First-principles data

Task: estimate the r2SCAN result for WSi2 (#139) (remark: not checked against measurements; may not be converged with the cell's size).
Answer: E_f(Schottky) per formula unit, defects at infinite separation 6.03 eV, exchange antisite (AB + BA) formation energy, defects far apart 9.35 eV and Si Frenkel defect formation energy per pair, non-interacting limit 7.95 eV